Computed values

Compound  Space group  Case  Method  Mass density [g/cm^3]  Average nearest-neighbor distance [Å]  Shortest Ca–neighbor distance in the first coordination shell [Å]  Maximum distance from Ca to its first-shell neighbors [Å]  Lattice strain Δd/d0 of the (001) planes [%]
cubic Ca4Po3Te  Pm-3m, #221  +2.4% (001) biaxial strain  r²SCAN  5.318  3.224  3.224  3.328  -0.783